Compound	Space group	System	Functional	Remark	Result
AuSn2	Fm-3m	(111) surface, 7.7 Å film	revPBE	-	workfunction 3.92 eV
cesium chloride	-	(001)-oriented film, ≈14 Å thick, Cs → Tl substitution at the outermost Cs sites	SCAN	-	electron affinity χ 2.69 eV
monoclinic Zr4TiC5 (zirconium titanium carbide)	C2/m	neutral carbon vacancy (next to 2 Ti and 4 Zr), 30-atom cell, μi = μi(pure element)	vdW-DF-C09	doubtful: it includes the strain energy of another functional's geometry	E_form 1.22 eV
tetragonal Mg2ZnS3 (magnesium zinc sulfide)	I-4m2	-	DFT-PBEsol	-	ρ 2.720 g/cm^3; mean nearest-neighbour (NN) spacing 2.389 Å; mean nearest-neighbour (NN) distance of magnesium for a coordination number of 4 2.435 Å